Computed values

| crystal | space group | system | theory | remark | transverse ordinary magnetoresistance Δρ/ρ<sub>0</sub> (three-axis mean, B × mean free path = 100 T·nm) [%] | transverse ordinary magnetoresistance Δρ/ρ<sub>0</sub> (three-axis mean, B × mean free path = 1000 T·nm) [%] | longitudinal orbital MR ratio [ρ(B) − ρ(0)]/ρ(0) at Bℓ = 100 T nm, three-axis mean [%] | longitudinal orbital MR ratio [ρ(B) − ρ(0)]/ρ(0) at Bℓ = 1000 T nm, three-axis mean [%] |
|---|---|---|---|---|---|---|---|---|
| B<sub>2</sub>Ir<sub>2</sub>Sr | Fddd, No. 70 | r2SCAN-optimized geometry with lattice parameters a < b < c | HSE06 + Boltzmann transport with a constant mean free path | not checked against measurements | 1.7 | 65 | 0.66 | 12 |